First-principles data

Compound & Symmetry & Case & Method & Remark & Formation energy [eV] \\
\hline
AlGaPSb & P3m1 & neutral antimony-on-phosphorus antisite defect (site 1 of 3), 48-atom cell, from the pure elements & GGA-PBEsol & - & 0.54 \\
Pb7SSe4Te2 & I4mm & neutral Se vacancy (site 4 of 4), 28-atom cell, from the pure elements & GAM & doubtful: it includes the strain energy of another functional's geometry & 1.50 \\
half-Heusler RhHfAs & F-43m & neutral vacant rhodium site, 24-atom cell, from the pure elements & HSE & doubtful: it includes the strain energy of another functional's geometry & 3.42 \\
MgCu2-type Al2Sc & - & neutral carbon interstitial, 24-atom cell, Sc-rich & r²SCAN & - & 1.63 \\
MoHfN2 & P-6m2 & neutral molybdenum self-interstitial, 32-atom cell, from the pure elements & HSE & doubtful: it includes the strain energy of another functional's geometry & 4.65 \\
Zn6AgPt5 & Cmmm & neutral vacant platinum site (site 3 of 3), 36-atom cell, from the pure elements & r²SCAN & - & 1.43 \\
AgNiLa2 & P2_1/m & neutral silver-on-lanthanum antisite defect (next to 3 Ag and 4 Ni), 32-atom cell, from the pure elements & SG4 & doubtful: it includes the strain energy of another functional's geometry & 1.18 \\
SnPdS4 & C2/m & neutral tin-on-palladium antisite defect, 36-atom cell, from the pure elements & DFT-LDA & doubtful: it includes the strain energy of another functional's geometry & -0.51 \\
Ca2N & R-3m & neutral vacant nitrogen site, 36-atom cell, N-rich & MACE-MPA-0 (machine-learned potential) & - & 2.44 \\
Sn5S6Se4 & P3m1 & neutral vacant tin site (site 2 of 5), 45-atom cell, from the pure elements & rVV10 & - & 2.34 \\
FeB-type YCu & Pnma & neutral Cu interstitial, 32-atom cell, Cu-rich & HSE & doubtful: it includes the strain energy of another functional's geometry & 1.15 \\
AlGa2Ca5 & Fmmm & neutral vacant calcium site (8-fold site), 32-atom cell, from the pure elements & GGA-PBEsol & - & 2.19 \\